Calculated properties

According to HSE06+D3(BJ), an O vacancy near the interface of amorphous SiO₂ on one-layer MoS₂ (distance to interface 1 = 1.8 Å, in a-SiO₂, Si coordination number 2) (remark: one site in one model; a metastable level; includes a wider rearrangement of the stack; not converged with the cell's size; this method missed its lab check; includes rebonding) has a vertical level above valence band of monolayer MoS2 (charge +1 to +2) of -0.09 eV, a relaxation energy after the vertical transition (charge +1 to +2) of 1.51 eV and a mass-weighted displacement ΔQ between the charge states (+2/+1) of 19.4 amu^½ Å. According to HSE06+D3(BJ), an O vacancy near the interface of amorphous HfO₂ on one-layer MoS₂ (distance to interface 1 = 5.2 Å, in a-HfO₂, Hf coordination number 4) (remark: one site in one model; one charge is only metastable; a nearby site is lower; a lower state of another sort isn't counted; not converged with the cell's size; a lower structure may be missing; this method missed its lab check; includes rebonding) has a vertical level above valence band of monolayer MoS2 (charge +1 to +2) of 1.19 eV, a relaxation energy after the vertical transition (charge +1 to +2) of 1.93 eV and a mass-weighted displacement ΔQ between the charge states (+2/+1) of 25.2 amu^½ Å.